1. Rb2BaSiO4 (space group P213, no. 198): r²SCAN formation energy from the elements -2.64 eV/atom
2. LiBa4B3N6 (space group Im-3m, no. 229): PBEsol formation energy from the elements -1.04 eV/atom